{"compound": "ilmenite sodium niobate", "method": "r²SCAN", "ΔEf [eV atom⁻¹]": -2.7, "measured": "NaNbO3 (orthorhombic, Pbcm): formation enthalpy -1287 kJ/mol (298 K)"}
{"compound": "LaFe4Sb12", "space_group": "Im-3", "system": "(100) surface", "method": "r²SCAN", "specific surface energy [J m-2]": 0.7}